Computed values

Calculations on HfZrO₄(10-2) [P2₁] [ferroelectric hafnia (210)] on an YTaO₄(001) [P2/c] substrate with r²SCAN+rVV10 yield a work of separation of 1.87 J/m², a shortest distance across of 2.11 Å and an interface dipole of 0.137 eV.

Calculations on Mo(110) on MgTiO3(10−14) (ilmenite structure) with r²SCAN+rVV10 (remark: this method failed a lab check: a work of adhesion's change between two substrates) yield a work of separation of 1.62 J/m², a work of adhesion (at most twice the metal's surface energy) of 1.62 J/m² and a contact angle of 121 degrees.

With r²SCAN+rVV10, we obtain for Im-3m Na(110) on Im-3m Cs(110) a work of separation of 0.313 J/m², a shortest distance across of 4.05 Å and a contact potential of 0.791 eV.

With r²SCAN+rVV10, we obtain for Fe(110) [Im-3m] on a CdSe(11-20) [P6₃mc] substrate (remark: this method failed a lab check: work of separation) a work of separation of 1.79 J/m².

With r²SCAN+rVV10, we obtain for P4/mmm PdHg(101) on R-3 ZnPtF6(01-12) (remark: this method failed a lab check: work of separation) a work of separation of 0.575 J/m².

With r²SCAN+rVV10, we obtain for La₂Hf₂O₇(110) [Fd-3m] on a MgF₂(100) [P4₂/mnm] substrate a work of separation of 0.580 J/m², a shortest distance across of 1.98 Å and an interface dipole of -0.721 eV.

Calculations on Pm-3m MgAu(110) on Pnma NdRhO3(001) with r²SCAN+rVV10 (remark: this method failed a lab check: work of separation) yield a work of separation of 2.50 J/m².

With r²SCAN+rVV10, we obtain for AlGaN₂(100) [Pmc2₁] [wurtzite (11-20)] on a LaAlO₃(100) [Pm-3m] substrate a work of separation of 3.11 J/m², a shortest distance across of 1.84 Å and an interface dipole of 1.48 eV.